HSE06 on r²SCAN geometries gives an O atom (bonded to 2 In and 2 Zn; 3.24 Å from the defect) at an O vacancy (charge +2; the missing O was bonded to 1 In and 3 Zn; nearest metals Zn at 2.0 Å, Zn at 2.2 Å, Zn at 2.5 Å, In at 2.6 Å and In at 3.3 Å) in amorphous In-Zn oxide (In:Zn = 1:5) (remark: such values missed their lab check; a learned potential made the glass) a C_Q (e²qQ/h) of ¹⁷O of -2.26 MHz.
HSE06 on r²SCAN geometries predicts that an O atom (bonded to 2 Ga; 3.43 Å from the defect) at an O vacancy (charge 0; the missing O was bonded to 2 In and 1 Ga; nearest metals In at 1.3 Å, In at 1.8 Å, Ga at 2.9 Å, Zn at 3.3 Å and Zn at 3.5 Å) in non-crystalline In–Ga–Zn oxide with [In]:[Ga]:[Zn] = 1:3:2 (remark: such values missed their lab check; a learned potential made the glass) has a C_Q (e²qQ/h) of ¹⁷O of -5.03 MHz.
LAK on r²SCAN geometries predicts that an O atom (bonded to 4 In; 2.35 Å from the defect) at an O vacancy (charge +2; the missing O was bonded to 4 In; nearest metals In at 2.0 Å, In at 2.3 Å, In at 2.5 Å, In at 2.6 Å and In at 3.1 Å) in amorphous In-Ga-Zn oxide (In:Ga:Zn = 4:1:1) (remark: such values missed their lab check; a learned potential made the glass; includes a lasting rearrangement of the glass) has a C_Q (e²qQ/h) of ¹⁷O of 1.71 MHz.
HSE06 on r²SCAN geometries gives an O atom (bonded to 3 In and 1 Zn; 2.99 Å from the defect) at an O vacancy (charge +2; the missing O was bonded to 1 In and 2 Ga; nearest metals Ga at 2.1 Å, Ga at 2.2 Å, In at 2.8 Å, In at 3.4 Å and In at 3.5 Å) in non-crystalline In–Ga–Zn oxide with [In]:[Ga]:[Zn] = 3:1:1 (remark: such values missed their lab check; a learned potential made the glass) a C_Q (e²qQ/h) of ¹⁷O of 3.98 MHz.
HSE06 on r²SCAN geometries predicts that an O atom (of a hydroxyl; neighbours Ga at 1.88 Å (which has 4 O), In at 2.18 Å (6 O); H at 0.969 Å; 0.97 Å from the defect) at interstitial H (charge +1; as a hydroxyl; nearest metals Ga at 2.4 Å, In at 2.6 Å, Zn at 2.7 Å, Ga at 2.9 Å and Zn at 3.4 Å) in amorphous InGaZnO4 of low density (5.24 g/cm³) (remark: such values missed their lab check; a learned potential made the glass) has a C_Q (e²qQ/h) of ¹⁷O of -6.61 MHz and an asymmetry parameter of the nuclear quadrupole interaction of 0.87.
DFT-r2SCAN gives an O atom (bonded to 2 In and 2 Ga; to 1 In and 2 Ga without the defect; 3.79 Å from the defect) at an O vacancy holding one H (charge -1; as H on metal; the missing O was bonded to 1 In and 2 Ga; nearest metals Ga at 1.7 Å, In at 1.8 Å, Ga at 2.1 Å, Ga at 3.0 Å and Ga at 3.5 Å) in amorphous In-Ga-Zn oxide (In:Ga:Zn = 2:3:1) (remark: such values missed their lab check; a learned potential made the glass; the structure isn't a minimum in HSE06; metals trap two of the electrons, and in HSE06 such forms are almost never as stable as charge +1; includes a lasting rearrangement of the glass) a C_Q (e²qQ/h) of ¹⁷O of 4.80 MHz and an asymmetry parameter of the nuclear quadrupole interaction of 0.23.
LAK on r²SCAN geometries predicts that an O atom (bonded to 1 In and 2 Zn; to 2 In and 2 Zn without the defect; 3.12 Å from the defect) at an O vacancy (charge +2; the missing O was bonded to 1 In and 2 Zn; nearest metals Zn at 2.1 Å, Zn at 2.1 Å, In at 2.5 Å, In at 3.4 Å and Zn at 3.5 Å) in amorphous In-Zn mixed oxide with a molar In-to-Zn ratio of 1:1 (remark: such values missed their lab check; a learned potential made the glass) has a C_Q (e²qQ/h) of ¹⁷O of 4.08 MHz.
HSE06 on r²SCAN geometries predicts that an O atom (bonded to 1 In and 2 Ga at 1.85 to 2.11 Å) in amorphous In-Ga mixed oxide with a molar In-to-Ga ratio of 1:1 (defect-free, melt-quenched sample 7) (remark: such values missed their lab check; a learned potential made the glass) has a C_Q (e²qQ/h) of ¹⁷O of 6.39 MHz.
LAK on r²SCAN geometries predicts that an O atom (bonded to 3 In and 1 Ga; to 2 In and 1 Ga without the defect; 2.97 Å from the defect) at interstitial H (charge -1; as H on metal; nearest metals In at 1.9 Å, In at 1.9 Å, Ga at 2.6 Å, In at 3.2 Å and Ga at 3.3 Å) in amorphous In-Ga mixed oxide with a molar In-to-Ga ratio of 2:1 (remark: such values missed their lab check; a learned potential made the glass; usually not the lowest form at this charge; includes a lasting rearrangement of the glass) has a C_Q (e²qQ/h) of ¹⁷O of -2.01 MHz.
LAK on r²SCAN geometries predicts that an O atom (bonded to 2 In and 2 Zn; 3.79 Å from the defect) at an O vacancy holding one H (charge +1; as H on metal; the missing O was bonded to 3 In; nearest metals In at 2.0 Å, In at 2.0 Å, In at 2.2 Å, Zn at 3.3 Å and In at 3.6 Å) in amorphous In-Zn oxide (In:Zn = 5:1) (remark: such values missed their lab check; a learned potential made the glass) has a C_Q (e²qQ/h) of ¹⁷O of 3.33 MHz.
HSE06 on r²SCAN geometries predicts that an O atom (bonded to 2 In and 1 Ga at 1.80 to 2.09 Å) in non-crystalline In–Ga–Zn oxide with [In]:[Ga]:[Zn] = 3:2:1 (defect-free, melt-quenched sample 8) (remark: such values missed their lab check; a learned potential made the glass) has a C_Q (e²qQ/h) of ¹⁷O of 4.39 MHz.
HSE06 on r²SCAN geometries predicts that an O atom (bonded to 2 In and 1 Zn at 1.92 to 2.08 Å) in amorphous In-Zn mixed oxide with a molar In-to-Zn ratio of 1:2 (defect-free, melt-quenched sample 5) (remark: such values missed their lab check; a learned potential made the glass; the sign means little, as η is near 1) has a C_Q (e²qQ/h) of ¹⁷O of 4.66 MHz.